Calculated properties

[r²SCAN on r²SCAN+rVV10 geometries] hydroxylated α-Al2O3(0001) termination with 15.3 μ-OH/nm², surface O atom (bonded to 2 Al, and to Si of the adsorbate; accepting an H bond from O; 0.1 Å above the adsorbate-free surface's top heavy atom) beside the adsorbed product of the step O-H* + SiH(NMe2)3 → O-SiH(NMe2)2* + HNMe2, 0.73 nm⁻² coverage (remark: the product may have lower forms): O Bader charge (ground state) = -1.64 e, net Bader charge of the core-ionized oxygen atom, core-hole charge included = -0.94 e
[ωB97M(2)//PBE0-D3(BJ)] gas-phase reaction Ti(OMe)3(OtBu) → Ti(OMe)2(OtBu) + OMe (remark: not checked against measurements): bond-breaking enthalpy at 298 K = 392.9 kJ/mol
[r²SCAN+rVV10] a 4-atom Cu cluster on hydroxylated monoclinic HfO2(-111), with 2.3 terminal OH and 2.3 bridging OH per nm², unreacted with the surface (remark: this method missed its lab check): energy of the heaped or upright form less the flat-lying form = 1.00 eV
[r²SCAN on r²SCAN+rVV10 geometries] O-covered Mo(110) (0.50 ML, threefold sites, 2×1), C atom (in C2H5Zn; bonded to 2 H, C and Zn) of reacted ZnEt2 (split into C2H5Zn (on Mo) and C2H5 (on Mo)), 0.89 nm⁻² coverage (remark: other products may be lower): C Bader charge (ground state) = -0.29 e, net Bader charge of the core-ionized carbon atom, core-hole charge included = -1.12 e, adsorbate's uptake of Bader electrons in response to core ionisation (overstates the charge transfer) = 0.65
[HSE06 on r²SCAN geometries] amorphous In-Ga-Zn-O (In:Ga:Zn = 1:3:2), In atom (bonded to 5 O; 3.57 Å from the defect) at an O vacancy holding one H (charge -1; as H on metal; the missing O was bonded to 2 Ga and 1 Zn; nearest metals Zn at 1.9 Å, Ga at 2.0 Å, Ga at 2.7 Å, Ga at 3.2 Å and In at 3.4 Å) (remark: such values missed their lab check, which had only other elements; a learned potential made the glass; metals trap two of the electrons, and in HSE06 such forms are almost never as stable as charge +1): nuclear quadrupole interaction constant C_Q(¹¹⁵In) = 189 MHz
[r²SCAN] amorphous In2O3 (a-In2O3), In atom (bonded to 6 O at 2.10 to 2.25 Å), defect-free, melt-quenched sample 4 (remark: such values missed their lab check, which had only other elements; a learned potential made the glass): nuclear quadrupole interaction constant C_Q(¹¹⁵In) = 120 MHz, quadrupole asymmetry parameter η = 0.41
[detailed balance with unit sticking on RPBE//rev-vdW-DF2] AlH3(N(CH3)3) adsorbed on Al-terminated RuAl(100) (remark: the same calculation in rev-vdW-DF2 missed its lab check on binding energies): log10 of the thermal desorption rate constant k_des in s⁻¹ at 200 °C = 5.5, log10 of the thermal desorption rate constant k_des in s⁻¹ at 300 °C = 7.7, log10 of the thermal desorption rate constant k_des in s⁻¹ at 400 °C = 9.2
[ωB97M-V//ωB97X-D3(BJ)] gas-phase dissociation ZnEt(NCO)⁻ → ZnEt + NCO⁻ (remark: not checked against measurements): dissociation energy at 0 K = 1.33 eV
[ωB97M-V/SMD//B3LYP-D4 with no outer waters and a literature proton hydration energy] 1e⁻ reduction of aqueous [Ir(OH)3(H2O)3]⁺ (remark: this method missed its lab check; the method's mean absolute error on like measurements is 0.49 V): standard electrode potential vs SHE = 0.82 V
[r²SCAN+rVV10] polar Pca2₁ phase of HfO2 with 6.25 cat.% Ti, (111) thin film, in-plane biaxial strain +1%, one Hf30Ti2O64 quasirandom supercell, homogeneous ferroelectric switching along the polar/spacer layer-exchange path (remark: not checked against measurements): energy barrier for polarization reversal = 61.7 meV per formula unit, energy difference between the reversed and initial states at fixed dopant positions = 0.0 meV per formula unit, half the switched polarization along c = 50.2 μC/cm², out-of-plane P_s = 29.0 μC/cm²
[HSE06] quartz (SiO2) (P3221), C_Si-Ga_Si, charge 0, spin 1/2, about C1 symmetry, nucleus: Si with 4 O at 1.61 to 1.62 Å, 3.52 Å from the atom with the most spin (remark: the isotropic part lacks core polarization): ²⁹Si isotropic hyperfine coupling constant = 1.72 MHz, axial component b of the ²⁹Si hyperfine tensor (A∥ = a + 2b) = -0.42 MHz
[ωB97M-V/SMD//B3LYP-D4 with 12 explicit outer waters plus a DLPNO-CCSD(T) correction found without them] aqueous-phase substitution reaction [Cu(H2O)4]⁺ + NH2OH → [Cu(NH2OH)(H2O)3]⁺ + H2O, ligand, in any protonation state: hydroxylamine (remark: the same calculation in ωB97M-V/SMD missed its lab check; the method's mean absolute error on like measurements is 2.3 log units): log10 of the stability constant at 25 °C = 6.9
[rev-vdW-DF2] the reaction Rh(C2H4)2(acac)* → Rh(CH3C(O)CHC(CH2)O)(C2H4)2* + H* on Rh(111) precovered with 23.5 B per nm², 1.57 nm² cell, acac: acetylacetonate (remark: this method missed its lab check on clean surfaces' barriers; an adsorbed state may be short-lived; the layer has a lower arrangement that the search missed; the search may have missed a lower arrangement of the layer): forward activation barrier from the adsorbed reactant = 1.24 eV
[r²SCAN on HSE06 geometries] monoclinic ZrO2 (P21/c), C on O's site next to interstitial H, charge 0, spin 1/2, on the O site with 3 Zr at a mean 2.09 Å, about C1 symmetry, nucleus: O with 4 Zr at 2.17 to 2.31 Å, 2.91 Å from the atom with the most spin (remark: this charge is never the stable one): local spin population from Voronoi analysis = 0.023 electrons
[r²SCAN-D4/SMD//B3LYP-D4] Si-C bond breaking by HF in the water-solvated SiF3-CH3 cluster model of a low-permittivity organosilicate, 1 further explicit water, etchant at 1 mol/L, associative path (remark: this method missed its lab check; the change with temperature is unreliable): log10 k (Eyring, per bond, k in s⁻¹, 80 °C, 1 M etchant) = -7.2
[rev-vdW-DF2] (CH3)3CN adsorbed on W(110), 1.78 nm² surface supercell (remark: not checked against measurements; the surface itself rearranges; a forced packing, past saturation): ΔE_f per adsorbate at θ = 4.5 nm⁻² (ref. CH4(g), NH3(g), H2(g)) = 1.75 eV, ΔE_f per adsorbate at θ = 5.1 nm⁻² (ref. CH4(g), NH3(g), H2(g)) = 2.39 eV
[r²SCAN+rVV10] polar Pca2₁ phase of Hf0.5Zr0.5O2 with 6.25 cat.% Ge, (111) epitaxial film, biaxial strain of +2%, alloy modelled by one Hf15Zr15Ge2O64 SQS, spatially uniform switching via a tetragonal structure (remark: this method missed its lab check; the tetragonal structure is distorted; real films switch at far lower fields): ideal coercive field from the steepest point of the switching energy profile, forward = 10.8 MV/cm, intrinsic coercive field from the maximum slope of the switching path, backward = 6.0 MV/cm
[HSE06-D3(BJ)//r²SCAN+rVV10] otherwise H-terminated Si(001)-(2×1), reaction CH2CH(CH3)2* → H* + CH2C(CH3)2(g) (β-hydride elimination; the group's β H atom goes to the Si atom that bore the alkyl) at the two atoms of one dimer (Si-CH2CH(CH3)2 and Si-H), 2.36 nm² surface cell (remark: not checked against measurements): reaction energy to the separated products = 1.60 eV, reaction energy (to the adsorbed products, before desorption) = 1.35 eV, energy of desorption of the volatile reaction product = 0.25 eV
[r²SCAN+rVV10//rev-vdW-DF2] the reaction Al(C2H5)3(g) + 1/4 [CuCl]4(g) → Cu(s) + Al(C2H5)2Cl(g) + 1/2 C2H4(g) + 1/2 C2H6(g) (remark: this method missed its lab check, putting depositions too far uphill): ΔE_elec of reaction = -1.39 eV, ΔG at 200 °C with each gas at 1 bar = -1.83 eV, ΔG at 300 °C with each gas at 1 bar = -1.91 eV, ΔG at 400 °C with each gas at 1 bar = -2.00 eV
[CCSD(T)//ωB97X-D3(BJ)] F⁻ formation via the gas-phase ion-pair process XeF + e → F⁻ + Xe⁺ + e (remark: not checked against measurements): thermochemical threshold at 0 K = 8.72 eV
[r²SCAN+rVV10//rev-vdW-DF2] dissociation of adsorbed CH3N(CH3)CH2CHN(CH2)CH3 into CH3N(CH3)CH2CHN(CH2)CH2* and H* on Si-terminated NiSi2(111) (remark: not checked against measurements): surface reaction energy ΔE, each adsorbate in its own cell = -0.45 eV
[RPBE-D3//r²SCAN+rVV10] dicobalt hexacarbonyl tert-butylacetylene adsorbed on bare Ge(100), with buckled dimers (p(2×2)), not dissociated, surface concentration 0.78E14 cm-2 (remark: the same calculation in r2SCAN+rVV10 missed its lab check; partly dissociated, with a bond stretched by over 18%): binding energy to the surface (negative if bound) = -1.10 eV
[PBE0-D3(BJ)/SMD//B3LYP-D4] Si–N bond cleavage in the silicon oxynitride cluster model Si(OSiH3)2(NH2)-NHSiH3 by HF together with H3O⁺ in aqueous solution, microsolvated by 3 additional H2O, c(preassociated etchant) = 1 mol/L, associative path (remark: this method missed its lab check): Gibbs free energy change for forming the third intermediate (adduct) from the isolated reactants at 25 °C = -62.9 kJ/mol, ΔG(isolated reactants → Si–N cleavage TS4) at 25 °C = -31.4 kJ/mol, G_rel of the product complex (25 °C, reference: infinitely separated reactants) = -93.0 kJ/mol
[r²SCAN+rVV10//rev-vdW-DF2] surface-bound CH3CCHCCH2 on PtSi (011) in the b < a < c axis setting, Si-terminated (remark: the same calculation in rev-vdW-DF2 missed its lab check): ΔE_f [CH4(g)/H2(g) reference] = 4.66 eV
[rev-vdW-DF2] surface-bound F atom on a slab of NiSi(111) with Ni and Si in the top layer, axes b < a < c, the most weakly bound atom of an adsorbed layer of 10.4 F atoms/nm² (8 per cell), with the others left on the surface, most stable site (remark: metastable, as a structure with a displaced host atom lies lower): F vibrational frequency (lowest of three modes, frozen lattice) = 120 cm⁻¹, middle of the three vibrational frequencies of F (host atoms fixed) = 168 cm⁻¹, frozen-host frequency of the hardest of the three vibrational modes of the fluorine atom = 611 cm⁻¹
[ωB97M(2)//PBE0-D3(BJ)] gas-phase reaction Ta(CH3O)5 → TaH(CH3O)4 + HCHO (remark: not checked against measurements): molar enthalpy of reaction at 298 K = 213.8 kJ/mol
[PW6B95-D3(BJ)//ωB97X-D3(BJ)] gas-phase silylation Co(tmeda)Cl2 + Si2H6 → Co(tmeda)(SiH3)Cl + SiH3Cl, tmeda: tetramethylethylenediamine (remark: not checked against measurements): enthalpy change from reactants to products at 298 K = 62.6 kJ/mol
[r²SCAN with a full core hole] amorphous InZnO_x (In/Zn = 1/3), mean spectrum of 8 random O atoms, non-defective cell, melt-quench realization 3, spectrum broadened by 1 eV, photon energies calibrated using the experimental ZnO peak (remark: such values missed their lab check; a learned potential made the glass): X-ray absorption onset E_onset at the O K edge (0.25 Mb criterion) = 531.87 eV, center of mass of the O K-edge XAS spectrum between 528 and 548 eV = 538.48 eV, energy of the sole O K-edge XANES peak = 534.8 eV
[HSE06-D3//r²SCAN+rVV10] HfCl4 adsorbed on AlN(0001), with OH on three in four of the top Al atoms and H2O on the rest, coverage 1.00 per nm², intact (remark: not checked against measurements; the slab has an unscreened polarization field; the surface is metastable, as it has a lower form; at best metastable, as a reacted form is lower in r2SCAN+rVV10; a bond of the surface opens): binding energy to the surface (negative if bound) = -2.40 eV
[HSE06 ΔSCF on r²SCAN geometries] amorphous GaZnO_x (Ga/Zn = 1/2), Zn atom (neighbours O at 1.82, 1.84 and 2.23 Å; nearest metal Zn at 3.05 Å; 2.23 Å from the defect) at an O vacancy (charge +2; the missing O was bonded to 1 Ga and 3 Zn; nearest metals Ga at 2.1 Å, Zn at 2.2 Å, Zn at 2.4 Å, Zn at 3.1 Å and Zn at 3.1 Å) (remark: not checked against measurements; a learned potential made the glass; without the cell's charged background, about 0.2 eV higher per unit of positive charge): ΔE_B(Zn 2p) with respect to the pristine-film Zn average = 1.13 eV
[unimolecular rate theory on ωB97M-V//PBE0-D3(BJ)] gaseous Al(C2H5)2(acac), 10 Pa in 100 Pa of N2, acac: acetylacetonate (remark: this method missed its lab check on main-group rates): log10 of the total unimolecular decomposition rate constant in s⁻¹ at 100 °C, one-step channels = -18.7, log10 of the total unimolecular decomposition rate constant in s⁻¹ at 200 °C, one-step channels = -11.9, log10 of the total unimolecular decomposition rate constant in s⁻¹ at 300 °C, one-step channels = -7.4, log10 of the total unimolecular decomposition rate constant in s⁻¹ at 400 °C, one-step channels = -3.7, temperature at which the total single-step unimolecular decomposition rate constant reaches 0.01 s⁻¹ = 455 °C
[LC-ωPBE] a Si dangling bond (backed by two O and one Si) near the interface of SiO2 on Si0.75Ge0.25(110) strained to Si, 1.4 Å into the amorphous SiO2 from interface 1, total charge 0, reaction: Si• + NH3 → Si-NH2 + H (remark: one path at one site in one model; the released atom ends up bonded, not free; an end point may not be fully relaxed; not checked against measurements): E_IS relative to neutral DB + NH3(g) = 0.43 eV